At the DFT-PBE level, ordered Ta₀.₂₅Nb₀.₇₅N (No. 187) (uniaxial strain ∥ [112̄0]: +1.6%) shows a cell parameter along the c axis of 11.13 Å, a density ρ of 9.899 g/cm^3, a mean nearest-neighbor separation of 2.206 Å, a minimum distance from Nb to its nearest neighbors of 2.205 Å, a maximum distance from Nb to its first-shell neighbors of 2.234 Å and a strain averaged over the two transverse directions of -0.390 %. According to rev-vdW-DF2, MoSO6 (Pmn21) (at 1.5 GPa) (remark: doubtful) has a cell parameter along the c axis of 4.124 Å. At the DFT-PBE level, Fe₂CoPd (No. 123) (uniaxial strain ∥ [100]: -0.8%) shows a cell parameter along the c axis of 6.774 Å, a density ρ of 9.089 g/cm^3, a mean nearest-neighbor separation of 2.515 Å, a minimum distance from Fe to its nearest neighbors of 2.456 Å, a maximum distance from Fe to its first-shell neighbors of 3.030 Å and a strain averaged over the two transverse directions of 0.257 %. According to DFT-PBE, Yb₂SO (No. 123) (+1% equibiaxial strain in (001)) has a cell parameter along the c axis of 5.260 Å, a density ρ of 8.885 g/cm^3 and a lattice strain Δd/d0 of the (001) planes of -0.242 %. According to DFT-PBE, Sc3Al2N5 (R-3m) (-1% biaxial strain in the (11-20) plane) has a cell parameter along the c axis of 37.29 Å, a density ρ of 4.231 g/cm^3, a mean nearest-neighbor separation of 2.141 Å, a minimum distance from Sc to its nearest neighbors of 2.201 Å, a maximum distance from Sc to its first-shell neighbors of 2.212 Å and a lattice strain Δd/d0 of the (112̄0) planes of 0.497 %. According to PBE+D3(BJ), ZnPb₃O₄ (No. 107) (remark: doubtful) has a cell parameter along the c axis of 9.437 Å. According to DFT-PBEsol, NaLiTa₂O₆ (No. 146) (remark: doubtful) has a cell parameter along the c axis of 13.70 Å. At the PBE+D3(BJ) level, In₂Te₂S (No. 160) (remark: doubtful) shows a cell parameter along the c axis of 28.37 Å. According to DFT-PBE, ScGa₃O₆ (No. 146) (uniaxial strain ∥ [112̄0]: +1.5%) has a cell parameter along the c axis of 13.79 Å, a density ρ of 5.497 g/cm^3, a mean nearest-neighbor separation of 1.964 Å, a minimum distance from Ga to its nearest neighbors of 1.942 Å and a maximum distance from Ga to its first-shell neighbors of 2.165 Å. According to DFT (r2SCAN), GaB₄N₅ (No. 160) (-1% equibiaxial strain in (101̄0)) has a cell parameter along the c axis of 32.95 Å, a density ρ of 4.461 g/cm^3, a mean nearest-neighbor separation of 1.557 Å, a minimum distance from N to its nearest neighbors of 1.495 Å, a maximum distance from N to its first-shell neighbors of 1.645 Å and a lattice strain Δd/d0 of the (101̄0) planes of 0.400 %. At the DFT-PBE level, ordered Cd₀.₅Zn₀.₅O (No. 115) (+0.5% equibiaxial strain in (100)) shows a cell parameter along the c axis of 4.993 Å, a density ρ of 5.952 g/cm^3, a mean nearest-neighbor separation of 2.072 Å, a minimum distance from Cd to its nearest neighbors of 2.224 Å, a maximum distance from Cd to its first-shell neighbors of 2.225 Å and a lattice strain Δd/d0 of the (100) planes of -0.518 %. According to PBE+D3(BJ), BiSb₃Te₆ (No. 160) (+1.5% equibiaxial strain in (010)) has a cell parameter along the c axis of 60.74 Å, a density ρ of 6.819 g/cm^3, a mean nearest-neighbor separation of 3.051 Å, a minimum distance from Bi to its nearest neighbors of 3.061 Å and a maximum distance from Bi to its first-shell neighbors of 3.259 Å. According to DFT-PBE, Fe2PtNi9 (P4/mmm) (+1% uniaxial strain along [100]) has a cell parameter along the c axis of 10.68 Å, a density ρ of 10.04 g/cm^3, a mean nearest-neighbor separation of 2.491 Å, a minimum distance from Pt to its nearest neighbors of 2.543 Å, a maximum distance from Pt to its first-shell neighbors of 2.606 Å and a strain averaged over the two transverse directions of -0.361 %. At the DFT-PBE level, ordered Ge₀.₄Si₀.₆ (No. 166) (+4.5% equibiaxial strain in (112̄0)) shows a cell parameter along the c axis of 50.46 Å, a density ρ of 3.278 g/cm^3, a mean nearest-neighbor separation of 2.447 Å, a minimum distance from Si to its nearest neighbors of 2.425 Å, a maximum distance from Si to its first-shell neighbors of 2.515 Å and a lattice strain Δd/d0 of the (112̄0) planes of -1.712 %. According to DFT-PBEsol, HgAu₂N (No. 123) (remark: doubtful) has a cell parameter along the c axis of 5.037 Å and a mean distance between the mercury site and the 2 closest atoms of 2.519 Å. According to DFT-PBEsol, AlGa3O6 (R3) (+1.6% biaxial strain in the (10-10) plane) has a cell parameter along the c axis of 13.56 Å, a density ρ of 5.733 g/cm^3, a mean nearest-neighbor separation of 1.913 Å, a minimum distance from O to its nearest neighbors of 1.883 Å, a maximum distance from O to its first-shell neighbors of 2.136 Å and a lattice strain Δd/d0 of the (101̄0) planes of -1.160 %. According to DFT-PBE, ordered InP₀.₆As₀.₄ (No. 119) (uniaxial strain ∥ [100]: -1%) has a cell parameter along the c axis of 30.36 Å, a density ρ of 4.922 g/cm^3, a mean nearest-neighbor separation of 2.602 Å, a minimum distance from P to its nearest neighbors of 2.587 Å, a maximum distance from P to its first-shell neighbors of 2.596 Å and a strain averaged over the two transverse directions of 0.272 %. According to DFT-PBEsol, Pt3TeSe3S2 (R3) (remark: doubtful) has a cell parameter along the c axis of 14.99 Å. When unstrained KYS2 (α-NaFeO2 type, R-3m) is measured, a = 4.022, c = 21.85 Å. At the DFT (r2SCAN) level, KYS₂ (No. 166) (uniaxial strain ∥ [112̄0]: +1.5%) shows a cell parameter along the c axis of 21.87 Å, a density ρ of 3.059 g/cm^3, a mean nearest-neighbor separation of 2.867 Å, a minimum distance from K to its nearest neighbors of 3.190 Å, a maximum distance from K to its first-shell neighbors of 3.199 Å and a strain averaged over the two transverse directions of -0.368 %. According to DFT-PBE, EuFe₂PAs (No. 107) (uniaxial strain ∥ [100]: -2.4%) has a cell parameter along the c axis of 10.92 Å, a density ρ of 7.631 g/cm^3, a mean nearest-neighbor separation of 2.394 Å, a minimum distance from Eu to its nearest neighbors of 3.131 Å, a maximum distance from Eu to its first-shell neighbors of 3.898 Å and a strain averaged over the two transverse directions of 1.135 %. At the DFT (LDA) level, NaNbO₃ (No. 33) (remark: doubtful) shows a cell parameter along the c axis of 7.764 Å, a mean nearest-neighbor separation of 1.957 Å, a minimum distance from Nb to its nearest neighbors of 1.839 Å and a maximum distance from Nb to its first-shell neighbors of 2.128 Å. According to DFT-PBEsol, Ni3SeO6 (R3) (-0.5% biaxial strain in the (10-10) plane) (remark: not the ground state) has a cell parameter along the c axis of 13.35 Å, a density ρ of 6.120 g/cm^3, a mean nearest-neighbor separation of 1.904 Å, a minimum distance from Se to its nearest neighbors of 1.840 Å, a maximum distance from Se to its first-shell neighbors of 1.929 Å and a lattice strain Δd/d0 of the (101̄0) planes of 0.438 %. According to DFT-PBE, Pb₂F₂ClBr (No. 99) (uniaxial strain ∥ [100]: -1.5%) has a cell parameter along the c axis of 7.881 Å, a density ρ of 7.005 g/cm^3, a mean nearest-neighbor separation of 2.752 Å, a minimum distance from Pb to its nearest neighbors of 2.528 Å, a maximum distance from Pb to its first-shell neighbors of 2.606 Å and a strain averaged over the two transverse directions of 0.736 %. Experimentally, unstrained ZrBeSi (filled NiAs type, P63/mmc) has a = 3.71, c = 7.19 Å (X-ray diffraction) and a density of 4.95 g/cm³ (X-ray diffraction). According to DFT (r2SCAN), ZrBeSi (No. 194) (-1.5% equibiaxial strain in (101̄0)) has a cell parameter along the c axis of 7.140 Å, a density ρ of 5.000 g/cm^3, a mean nearest-neighbor separation of 2.351 Å, a minimum distance from Zr to its nearest neighbors of 2.774 Å, a maximum distance from Zr to its first-shell neighbors of 2.821 Å and a lattice strain Δd/d0 of the (101̄0) planes of 0.756 %. As measured, unstrained AlBiO3 (perovskite, R3c) has a density of 8.201 g/cm³ (from unit-cell volume). At the PBE+D3(BJ) level, AlBiO₃ (No. 148) (+2.4% equibiaxial strain in (0001)) (remark: doubtful) shows a cell parameter along the c axis of 18.15 Å and a density ρ of 6.772 g/cm^3. Experiment gives unstrained Ti4AlN3 (413 MAX phase, P63/mmc) a density of 4.7 g/cm³. Experiment gives unstrained Ti4AlN3 (hexagonal, P63/mmc) c = 23.385 Å. At the DFT-PBE level, Ti₄AlN₃ MAX phase (uniaxial strain ∥ [112̄0]: +2.4%) shows a cell parameter along the c axis of 23.35 Å, a density ρ of 4.681 g/cm^3, a mean nearest-neighbor separation of 2.180 Å, a minimum distance from Al to its nearest neighbors of 2.840 Å, a maximum distance from Al to its first-shell neighbors of 3.067 Å and a strain averaged over the two transverse directions of -0.497 %. According to DFT-PBE, AsAlN2 (P3m1) (remark: doubtful) has a cell parameter along the c axis of 6.979 Å. At the DFT-PBEsol level, ordered MnS₀.₅Se₀.₅ (No. 166) (+2.4% equibiaxial strain in (112̄0)) (remark: not the ground state) shows a cell parameter along the c axis of 18.02 Å, a density ρ of 5.444 g/cm^3, a mean nearest-neighbor separation of 2.515 Å, a minimum distance from Mn to its nearest neighbors of 2.481 Å, a maximum distance from Mn to its first-shell neighbors of 2.669 Å and a lattice strain Δd/d0 of the (112̄0) planes of -1.395 %. At the DFT-PBE level, Zn5S4Se (R3m) (-1.5% uniaxial strain along [11-20]) shows a cell parameter along the c axis of 47.87 Å, a density ρ of 4.283 g/cm^3, a mean nearest-neighbor separation of 2.364 Å, a minimum distance from Zn to its nearest neighbors of 2.347 Å, a maximum distance from Zn to its first-shell neighbors of 2.482 Å and a strain averaged over the two transverse directions of 0.423 %. According to DFT (r2SCAN), HgZnSeTe (R3m) (-2% biaxial strain in the (10-10) plane) has a cell parameter along the c axis of 20.79 Å, a density ρ of 6.918 g/cm^3, a mean nearest-neighbor separation of 2.537 Å, a minimum distance from Se to its nearest neighbors of 2.421 Å, a maximum distance from Se to its first-shell neighbors of 2.673 Å and a lattice strain Δd/d0 of the (101̄0) planes of 1.939 %. According to DFT-PBEsol, CdZnSi₂O₆ (No. 146) (uniaxial strain ∥ [11̄00]: +3%) has a cell parameter along the c axis of 14.43 Å, a density ρ of 5.528 g/cm^3, a mean nearest-neighbor separation of 1.843 Å, a minimum distance from Cd to its nearest neighbors of 2.155 Å, a maximum distance from Cd to its first-shell neighbors of 2.496 Å and a strain averaged over the two transverse directions of -0.858 %. According to DFT (r2SCAN), SnO₂ (No. 180) (under 4 GPa pressure) (remark: doubtful) has a cell parameter along the c axis of 6.824 Å.